* MoRu in Pmmn: GGA-PBEsol resistivity at 300 K 22.9 μΩ cm
* BeAg2PbTe4 in I-42m, #121: HSE computed band gap 0.00 eV
* ordered AlP$_{0.6}$As$_{0.4}$ in R3m: r²SCAN volume 21.4 Å³ per atom
* Cs5AgCl4 in I4/mmm, +1.6% uniaxial strain along [001], other dimensions held: GGA-PBEsol energy relative to the unstrained cell 0.910 meV/atom, uniaxial stress, positive in tension 0.410 GPa
* Pr$_2$CoCu$_3$B$_4$ in C222: GGA-PBEsol net moment 0.43 μB per atom
* GeSiO4 in P2221: GGA-PBEsol (remark: without LO-TO splitting) top optical phonon 1072 cm⁻¹
* Cu2Ga2Se3S in C2: PET-OMat-S (machine-learned potential) energy of formation -0.50 eV per atom
* B4As3P in P-43m: MS1 energy of formation -0.21 eV per atom
* AsH in Cm: MACE-MPA-0+D3(BJ) (machine-learned potential) volume 17.1 Å³ per atom
* Li$_2$CrOCl$_5$ in Cm: SCAN (remark: doubtful: it includes the strain energy of another functional's geometry) energy of formation -1.53 eV per atom
* ordered Sc$_{0.4}$In$_{0.2}$Al$_{0.4}$N in R$\bar{3}$m: GGA-PBEsol elastic Debye temperature 802.1 K
* ordered CuScS$_{1.5}$Te$_{0.5}$ in C2: GGA-PBEsol volume 19.0 Å³ per atom
* TlMgZnBO$_3$Br$_2$ in R3: LDA+U mean electron mass 0.54 electron masses
* tetradymite-type Bi$_2$Te$_2$Se in R$\bar{3}$m, +1.8% shear strain between [11-20] and [1-100]: DFT-LDA energy relative to the unstrained cell 0.954 meV/atom, shear stress 0.549 GPa
* Mg4IrPtIn2 in P-6m2: SCAN+rVV10 volume 18.8 Å³ per atom
* Sn$_3$Ge$_3$S$_2$Te$_4$ in Cm: r²SCAN volume 28.6 Å³ per atom
* Li$_7$O$_2$Cl$_3$ in I4/mmm, at 1.5 GPa: HSE06+BSE binding energy of the lowest direct exciton 0.794 eV, energy of the lowest bright exciton 6.122 eV, refractive index at 589 nm with excitons 1.855
* In$_4$N$_2$PAs in R3m: r2SCAN+SOC density of states within about 0.2 eV of the Fermi level 0.099 states/eV per atom
* Zr$_3$Te in Pm$\bar{3}$m: HSE computed band gap 0.00 eV
* MgBi2O4 in C2/m: r²SCAN volume 15.0 Å³ per atom
* SrPtGa in P$\bar{6}$m2: WC density of states within about 0.2 eV of the Fermi level 0.583 states/eV per atom, mean Fermi velocity 5.552 10⁵ m/s
* MgNb2O6 in C2/m: MACE-MPA-0 (machine-learned potential) shear modulus (Hill average) 43.18 GPa, Young's modulus (Hill average) 113.4 GPa, Poisson's ratio (Hill average) 0.313, longitudinal speed of sound in a polycrystal 6.037 km/s, transverse speed of sound in a polycrystal 3.152 km/s, elastic Debye temperature 446.6 K
* BaAg$_2$SiSeS$_3$ in Cm: GGA-PBEsol computed band gap 0.70 eV
* ordered TiSi$_{0.5}$Ge$_{0.5}$O$_4$ in I$\bar{4}$m2: SevenNet-0 (machine-learned potential) bulk modulus 228 GPa
* HfTa$_3$CN$_3$ in Pm$\bar{3}$m: r²SCAN volume 11.0 Å³ per atom
* In$_7$P$_2$As$_4$Sb in R3m: GGA-PBEsol shear modulus (Hill average) 25.70 GPa, Young's modulus (Hill average) 66.84 GPa, elastic constant C11 94.57 GPa, elastic constant C12 39.41 GPa, elastic constant C13 32.54 GPa, elastic constant C33 103.4 GPa
* SrAgPtSi$_2$ in I$\bar{4}$m2: GGA-PBEsol elastic constant C33 171.7 GPa, elastic constant C44 60.83 GPa, Drude plasma energy (mean over directions) 5.097 eV, Drude plasma energy (in the basal plane) 4.860 eV, Drude plasma energy (along c) 5.541 eV, resistivity times mean free path, ρλ (mean over directions) 13.04 10⁻¹⁶ Ω m²
* CaYCu$_2$Ga$_4$ in Amm2: r2SCAN+SOC volume 17.7 Å³ per atom
* CaSiF6 in Fm-3m, #225: r2SCAN+rVV10+SOC mean electron mass 0.63 electron masses
* AcTlTe$_2$ in R$\bar{3}$m: SOGGA11-X computed band gap 3.33 eV
* SnGe$_2$C in R3m: SG4 volume 19.1 Å³ per atom
* ordered Ga$_{0.25}$Al$_{0.75}$As$_{0.5}$Sb$_{0.5}$ in P3m1, +3.38% shear strain between [0001] and [11-20]: PBEsol+D3(BJ) energy relative to the unstrained cell 2.293 meV/atom, shear stress 0.854 GPa